Crystal & Case & Method & Remark & q(E_F = E_VBM), a-La2O3 [e] & Stable charge q with the Fermi energy at the amorphous La2O3 conduction-band edge [e] \\
\hline
extra H atom at an interstitial site near the amorphous La2O3/amorphous SiO2 interface & interface 1, depth 3.1 Å into a-La2O3, CN(La) = 1 and CN(O) = 1 for charge +1, CN(La) = 3 for charge -1 & HSE & one site in one model; shallow levels aren't counted & 1 & -1 \\